Calculated properties

| compound | space group | case | theory | strain perpendicular to the (0001) plane [%] |
|---|---|---|---|---|
| Mg$_{2}$TiGeO$_{6}$ | No. 146 | +2.4% biaxial strain in the (0001) plane | DFT-PBEsol | -1.531 |